DFT results

At the HSE06 on r2SCAN geometries level, an H on metal at an O vacancy holding one H (charge -1; with two electrons trapped on metals) in InGaZnO4 in a low-density amorphous state at 5.53 g/cm³ (remark: such values missed their lab check, which had only other elements; a learned potential made the glass; some sites may ionize in a larger cell; some sites aren't minima in HSE06; some sites include a lasting rearrangement of the glass; most sites are probably less stable than at charge +1) shows a size of the quadrupole coupling C_Q of ²H (mean over 24 sites) of 0.068 MHz, a size of the quadrupole coupling C_Q of ²H (lowest of 24 sites) of 0.024 MHz, a size of the quadrupole coupling C_Q of ²H (highest of 24 sites) of 0.093 MHz, a scatter (1σ) of the size of the quadrupole coupling C_Q of ²H (over 24 sites) of 0.016 MHz, a size of the quadrupole coupling C_Q of ²H (mean over the 5 sites where it's bonded to 1 Ga) of 0.073 MHz and a size of the quadrupole coupling C_Q of ²H (mean over the 6 sites where it's bonded to 1 Ga and 1 Zn) of 0.075 MHz.
At the r2SCAN meta-GGA level, an H on metal at interstitial H (charge -1) in amorphous In-Ga-Zn oxide (In:Ga:Zn = 2:1:2) (remark: such values missed their lab check, which had only other elements; a learned potential made the glass; some sites aren't minima in HSE06; some sites include a lasting rearrangement of the glass; most sites probably have a lower form) shows a size of the quadrupole coupling C_Q of ²H (mean over the 3 sites where it's bonded to 2 Zn) of 0.061 MHz.